{"compound": "monoclinic Cs3O4RbRh", "space_group": "Cm, #8", "method": "r2SCAN", "formation enthalpy [eV per atom]": -1.31}